{"compound": "Al2GaIn3N6", "space_group": "No. 8", "system": "-2% strain applied along the [100] axis", "method": "GGA-PBEsol", "E(ε) − E(0) [meV atom⁻¹]": 3.436, "longitudinal stress in uniaxial tension (+) or compression (−) [GPa]": -3.995}
{"compound": "BaSrNb2O6", "space_group": "P4/mmm", "system": "+2% biaxial strain in the (100) plane", "method": "GGA-PBE", "remark": "doubtful", "E(ε) − E(0) [meV atom⁻¹]": 12.09}